Computed values

Compound & Symmetry & System & Functional & Remark & Result \\
\hline
Yb2(C5H5)4(NH2)2 (solid) & - & molecular crystal, space group I222 & PBE0-D4//rev-vdW-DF2 & the same calculation in rev-vdW-DF2 missed its lab check on differences between like compounds; melting and decomposition are ignored; this method overstates metal-organics' vapor pressures, on average over tenfold & log₁₀(P_sat/Pa) at 25 °C -6.1; log₁₀(P_sat/Pa) at 200 °C 2.2; log₁₀(P_sat/Pa) at 250 °C 3.5; log₁₀(P_sat/Pa) at 300 °C 4.6; temperature at which the vapour pressure of the solid reaches 1 Torr 472 K \\
AlN(10-10) passivated with one NH2 group on every outermost Al and one H atom on every outermost N & - & band of the free N-H stretch of hydrogen-bonded NH2 bonded to Al (one mode per cell) at the reacting site before the step N-H* + N-Hf(NH2)3* → (N)2Hf(NH2)2* + NH3 (earlier: HfCl4 binds at N-H and loses Cl as HCl, then NH3 replaces the grafted group's Cl with NH2, releasing HCl (three times)), lateral cell size 0.9 nm² & GGA-PBEsol & another conformer than in r2SCAN+rVV10 & avg. bond length (stretching bonds) 1.020 Å \\
single O2 molecule in an interstitial position in amorphous 1:5 In-Ga oxide & - & adjacent to a void, where the charge 0 state is a triplet O2 molecule with no metal bound to either O & HSE06 hybrid DFT & a learned potential made the glass; not checked against measurements, and a related check on crystals missed; one site in one model & effective correlation energy U 0.72 eV \\
reaction SiH3N(CH3)2* → SiH2N(CH3)2* + H* on Si-terminated CoSi2(111) precovered with 2.7 Me-amd per nm² & - & 1.49 nm² cell, Me-amd: N,N'-dimethylacetamidinate & RPBE//rev-vdW-DF2 & an adsorbed state may be short-lived; the layer has a lower arrangement that the search missed; the reactant is unbound in this method, so this means little & activation energy from the adsorbed reactant 1.32 eV \\
a-In–Ga–Zn–O with cation ratio In:Ga:Zn = 1:1:4 & - & Zn atom (bonded to 4 O; to 5 O without the defect; 2.64 Å from the defect) at an O vacancy holding one H (charge +1; as H on metal; the missing O was bonded to 1 In, 1 Ga and 2 Zn; nearest metals Ga at 1.8 Å, Zn at 2.0 Å, In at 2.5 Å, Zn at 2.6 Å and Ga at 3.2 Å) & r2SCAN meta-GGA & not checked against measurements; a learned potential made the glass; without the cell's charged background, about 0.2 eV higher per unit of positive charge; with the core hole its sign may differ & initial-state Zn 1s binding energy relative to the average for zinc in the defect-free film 0.61 eV; Zn 1s binding energy shift in the initial-state approximation, relative to the same atom without the defect 0.45 eV \\
amorphous oxide of Ga and Zn in the atomic ratio 1:5 & - & Ga atom (bonded to 4 O; 3.70 Å from the defect) at interstitial H (charge -1; as H on metal; nearest metals Zn at 1.6 Å, Zn at 1.7 Å, Zn at 2.5 Å, Zn at 3.0 Å and Ga at 3.0 Å) & LAK on r²SCAN geometries & such values missed their lab check; a learned potential made the glass; usually not the lowest form at this charge; includes a lasting rearrangement of the glass & ⁷¹Ga quadrupole coupling C_Q (eQV_zz/h) -12.6 MHz \\
R3m-phase InGaZnO4 doped on the In site at B/(B + In) = 11.1 at.% (1.4×10²¹ B atoms/cm³) & - & crystal with separate Ga and Zn layers, neutral dopants in a periodic supercell, undoped r2SCAN lattice parameters, Cs site symmetry, without SOC & HSE06 on r²SCAN geometries & not checked against measurements; another form is close in energy, and other methods may prefer it & EV(doped) − EV(undoped) with the host cores aligned 0.035 eV; band-unfolding weight of the VBM state 92 %; percentage contribution of boron to the valence band maximum (VBM) 0.0 %; doping-induced conduction band edge shift (aligned at the host cores) -0.017 eV; unfolded spectral weight of the conduction band minimum 94 %; proportion of the CBM wavefunction residing on B 0.7 % \\
alpha-Al2O3 & - & hydrogen–hafnium complex (H_i–Hf_Al), charge +1, spin 1/2, about C1 symmetry, nucleus: Al with 6 O at 1.84 to 2.01 Å, 3.49 Å from the atom with the most spin & PBEsol on HSE06 geometries & this charge is never the stable one; the isotropic part lacks core polarization & ²⁷Al isotropic hyperfine coupling constant 7.76 MHz; b(²⁷Al) = (A∥ − A_iso)/2 1.09 MHz \\
amorphous WO3 & - & reaction W-O + H2S → W-SH + H-O of one molecule with one W-O bond, at one 1.93 Å bond picked as typical, with the attacked W bonded to 6 O, and the leaving O to 2 W at an angle of 109° to the bond, at the transition state & r²SCAN+rVV10 & a learned potential made the glass; its cells are open ones, with large voids; the attacked bond doesn't fully break; a higher saddle may lie on the way & ν_imag (rest of the glass frozen) 921 cm-1; internuclear distance r between the attacked tungsten and the leaving oxygen 2.07 Å; W–S distance (attacked atom to the molecule's S) 2.69 Å; distance between the attacking molecule's sulfur and the transferring hydrogen 1.60 Å; O···H distance (leaving atom to transferred atom) 1.21 Å \\
the reaction RhCp(CO)2* → RhCp(CO)* + CO* on Rh(111) precovered with 7.6 CO per nm² & - & 1.57 nm² cell & harmonic transition-state theory on RPBE//rev-vdW-DF2 & may be too fast, as any rise to the separated fragments isn't counted & log10 k_fwd (s⁻¹) at 200 °C 12.3; log10 k_fwd (s⁻¹) at 300 °C 12.4; log10 k_fwd (s⁻¹) at 400 °C 12.4; log10 of the reactive uptake coefficient at 300 °C, excluding site blocking by the layer -6.7 \\
substrate-free ZrO2 film 5 cation layers thick, cut parallel to the (211) plane of the antipolar Pbca crystal & - & (a, b, c) = (10.1, 5.3, 5.1) Å for indexing, 2:1 F-for-O exchange on both faces, 4 O replaced per face per 91 Å² cell & r²SCAN+rVV10 & not checked against measurements & deviation of the cation interplanar spacing d_1,2 from its bulk value (planes indexed from the surface, averaged over the two film surfaces) 0.0 %; deviation of the cation interplanar spacing d_2,3 from its bulk value (planes indexed from the surface, averaged over the two film surfaces) 0.0 % \\
the reaction IrCp(CO)2* → IrCp(CO)* + CO* on Ir(111) precovered with 3.7 NH per nm² & - & 1.61 nm² cell & optB88-vdW//rev-vdW-DF2 & the same calculation in rev-vdW-DF2 missed its lab check on clean surfaces' barriers; the layer has a lower arrangement that the search missed; the search may have missed a lower arrangement of the layer; it binds differently on the clean surface & ΔETS relative to the clean surface (gas-phase reference for both) 0.80 eV \\
amorphous oxide of In and Zn in the atomic ratio 1:5 & - & O atom (bonded to 1 In and 3 Zn; 3.71 Å from the defect) at an O vacancy holding two H (charge +2; as one H on metal and a hydroxyl; the missing O was bonded to 4 Zn; nearest metals Zn at 1.9 Å, Zn at 2.0 Å, Zn at 2.2 Å, Zn at 2.4 Å and Zn at 2.7 Å) & HSE06 on r²SCAN geometries & such values missed their lab check; a learned potential made the glass & ¹⁷O quadrupolar coupling constant C_Q 2.71 MHz \\
F-terminated bixbyite In2O3(111) (3.4 F nm⁻²) & - & ligand transfer F* + SnCl4 → Cl* + SnFCl3, which hands Cl to a top In atom (originally bonded to 3 O and 3 F), lateral cell area of 1.78 nm² & HSE06-D3(BJ)//r²SCAN+rVV10 & not checked against measurements & energy change of reaction, separated reactants to products after desorption -0.15 eV; energy of the adsorbed products relative to the separated reactants, before desorption -1.57 eV; reaction energy of the product desorption step 1.43 eV \\
reaction Hf(NH2)(Cp)* → Hf(Cp)* + NH2* on Hf/N-terminated HfN(100) & - & - & harmonic transition-state theory on RPBE//rev-vdW-DF2 & - & log10 k_fwd (s⁻¹) at 200 °C -2.3; log10 k_fwd (s⁻¹) at 300 °C 0.3; log10 k_fwd (s⁻¹) at 400 °C 2.2; base-10 logarithm of the per-site reverse rate constant in s⁻¹ at 300 °C and unit coverages 7.7 \\
amorphous oxide of In and Ga in the atomic ratio 2:1 & - & O atom (neighbours Ga at 2.07 Å (which has 6 O), In at 2.11 Å (6 O), In at 2.14 Å (6 O), In at 2.42 Å (7 O); 3.67 Å from the defect) at an O vacancy (charge +2; the missing O was bonded to 2 In and 2 Ga; nearest metals In at 1.8 Å, Ga at 2.1 Å, In at 2.2 Å, Ga at 2.6 Å and Ga at 3.4 Å), convolved with a 1 eV broadening function, energies calibrated on the observed peak of ZnO & r²SCAN with a full core hole & such values missed their lab check; a learned potential made the glass; includes a lasting rearrangement of the glass & rising-edge energy at 0.25 Mb in the O K-edge absorption spectrum 531.82 eV; E_centroid (O K-edge XAS, 528–548 eV) 538.32 eV; energy position of peak 1 of 2 in the O K-edge X-ray absorption near-edge structure 534.0 eV; energy of the 2nd of 2 maxima in the oxygen K-edge X-ray absorption spectrum 537.4 eV \\
alpha-cristobalite SiO2 (101) surface carrying 4.9 × 10¹⁴ single silanols/cm² & - & band of the antisymmetric C-H stretch of CH3 bonded to Si (6 modes per cell) at the reacting site after the step O-H* + SiMe3(NMe2) → O-SiMe3* + HNMe2, lateral cell size 1.6 nm² & HSE06-D3(BJ) & such values missed their lab check in r2SCAN+rVV10; the product may have lower forms & harmonic vibrational frequency (intensity-weighted average) 3126 cm-1 \\
cubic BN & - & vanadium atom occupying a boron lattice site, charge +1, spin 1/2, about D2d symmetry, nucleus: B with 4 N at 1.55 to 1.57 Å, 4.44 Å from the atom with the most spin, mean of 8 alike & HSE06 hybrid DFT & - & CQ(¹¹B) -0.17 MHz; spin density integrated over the atom's Voronoi cell 0.000 electrons \\
amorphous oxide of Ga and Zn in the atomic ratio 5:1 & - & O atom (bonded to 3 Ga at 1.85 to 1.96 Å), quenched structure 3, no defects & HSE06 on r²SCAN geometries & such values missed their lab check; a learned potential made the glass & ¹⁷O quadrupolar coupling constant C_Q 6.38 MHz \\
a-In–Ga–Zn–O with cation ratio In:Ga:Zn = 3:1:2 & - & Zn atom (bonded to 4 O and 1 H; to 4 O without the defect; 1.79 Å from the defect) at interstitial H (charge -1; as H on metal; nearest metals Zn at 1.6 Å, Zn at 1.8 Å, Zn at 3.0 Å, Zn at 3.6 Å and Ga at 3.7 Å) & HSE06 on r²SCAN geometries & such values missed their lab check; a learned potential made the glass; usually not the lowest form at this charge; includes a lasting rearrangement of the glass & ⁶⁷Zn quadrupolar coupling constant C_Q -23.9 MHz \\
subsurface interstitial O under the Si-terminated NbSi2(10-12) surface & - & the most weakly bound atom of an adsorbed layer of 9.8 O atoms/nm² (10 per cell), with the others left on the surface, most stable site up to 2.15 Å deep & rev-vdW-DF2 & this method missed its lab check on pure metals; the layer reconstructs the surface, and other reconstructions may be lower; metastable, as a structure with another adatom moved lies lower; reference state: metastable, as a structure with one of the layer's atoms under the surface lies lower & ΔE vs. O(ads) 0.27 eV \\
surface reaction C2H5* → C2H4* + H* over θ-CuAl2(101) (Al/Cu termination) & - & - & rev-vdW-DF2 & this method missed its lab check & activation energy from the adsorbed reactant 1.35 eV \\
a shorted capacitor of tetragonal (P4mm) PbZr0.5Ti0.5O3 (001) between Cr(001) electrodes & - & 16 cation planes thick, ending in (Zr,Ti)O2 below and PbO above, ordered alloy, bcc Cr strained to fit the film, abrupt single-domain model, polarized toward the top interface, planes counted from the interface that the polarization points away from & r²SCAN+rVV10 & not checked against measurements & layer-resolved density of states at EF for cation layer 1 0.12 per eV per cation; layer-resolved density of states at EF for cation layer 2 0.0032 per eV per cation; layer-resolved density of states at EF for cation layer 3 0.0045 per eV per cation; layer-resolved density of states at EF for cation layer 4 8.4e-05 per eV per cation; layer-resolved density of states at EF for cation layer 5 0.00019 per eV per cation; layer-resolved density of states at EF for cation layer 6 5.1e-06 per eV per cation \\
IrO2 & P42/mnm & Be on Ir's site, rich limits set by the pure elements or spontaneous vacancies, ignoring other compounds & r2SCAN meta-GGA & not checked against measurements & dissolution energy of Be from bulk Be (Ir-rich) -2.16 eV; dissolution energy of Be from bulk Be (O-rich) -5.02 eV \\
3C-SiC & F-43m, No. 216 & beryllium atom occupying a silicon lattice site (BeSi), μ_tot(q = -1) = 1 μB, μ_tot(q = -2) = 0 μB & DD-r²SCAN + one-dimensional multiphonon theory with HSE06 coupling & such values missed their lab check badly, and real capture can be far faster & σn(T = 300 K) for direct multiphonon capture of an electron at a defect of charge -1 7.8e-19 cm² \\
a-In–Ga–Zn–O with cation ratio In:Ga:Zn = 5:1:6 & - & O atom (bonded to 1 In and 3 Zn; 3.16 Å from the defect) at interstitial H (charge -1; as a hydroxyl; nearest metals Zn at 2.6 Å, In at 2.7 Å, Ga at 2.8 Å, Zn at 2.8 Å and In at 2.8 Å) & LAK on r²SCAN geometries & such values missed their lab check; a learned potential made the glass; it may ionize in a larger cell; metals trap two of the electrons, and in HSE06 such forms are almost never as stable as charge +1; the sign means little, as η is near 1 & ¹⁷O quadrupolar coupling constant C_Q 2.94 MHz \\
clean (010)-oriented β-Ga2O3 surface & - & etch step Cl2(g) → Cl (on 1 O) + Cl (on 2 Ga), with the surface's O-Ga formed (Cl2 breaking its Cl-Cl bond), periodic slab with a lateral area of 1.37 nm² & r²SCAN+rVV10 & not checked against measurements; the surface is metastable, as it has a lower form & Ea (from the adsorbed state) 0.07 eV; saddle-point energy relative to the separated-reactant asymptote -0.83 eV; Ea (reverse) 0.91 eV \\
gaseous TeMe(OSiMe3) & - & name: methyl(trimethylsiloxo)tellurium & binary-encounter-Bethe (BEB) theory on Hartree-Fock orbitals with an ωB97M-V threshold & not checked against measurements & total electron-impact ionization cross section at 50 eV 19.9 Å²; total electron-impact ionization cross section at 70 eV 20.8 Å²; total electron-impact ionization cross section at 100 eV 20.0 Å²; total electron-impact ionization cross section at 200 eV 15.5 Å²; total electron-impact ionization cross section at 500 eV 8.96 Å²; total electron-impact ionization cross section at 1000 eV 5.39 Å² \\
gaseous Cr(CO)4(SMe2)⁺ & - & doublet, cation of: tetracarbonyl(dimethyl sulfide)chromium & ωB97X-D3(BJ) & a ground state's spin is unsure & max Hirshfeld ρ_spin on one CO ligand 0.06; Hirshfeld spin population on the dimethyl sulfide ligand 0.03 \\
bare W(110) & - & band of the bend of CH bonded to two C and Ru (the 2nd highest in wavenumber of 6 such; one mode per cell) at the reacting site after the step RuCp2 → Ru(C5H5)* + C5H5*, 1.1 nm² cell & GGA-PBEsol & not checked against measurements; the product may have lower forms & infrared band strength per cell for out-of-plane polarisation 0.0 km/mol \\
amorphous Al2O3 on amorphous In3GaZn2O8 & - & O atom (bonded to 1 H at 0.96 Å, 1 Al at 1.91 Å and 1 In at 2.11 Å; bonded to the added H; 0.6 Å into the amorphous In3GaZn2O8 from the interface) at an In vacancy with added 2 H (charge -1; 2.0 Å into the amorphous In3GaZn2O8 from the interface) in a stack & PBEsol ΔSCF on HSE06 geometries & atoms' shifts narrowly missed their lab check; one small model of the interface & O 1s core-level shift relative to the same atom in the defect-free structure 1.36 eV; O 1s ΔBE, initial-state part (with defect minus without, same atom) 0.43 eV; final-state component of the O 1s CLS vs. the same atom in the defect-free cell 0.93 eV \\
isolated Cr atom on suspended defect-free single-layer h-BN, strained 2% biaxially in tension & - & - & RPBE on r²SCAN+rVV10 geometries & not checked against measurements; assumes that the spin changes freely & out-of-plane migration barrier through the layer from the landing site 5.54 eV \\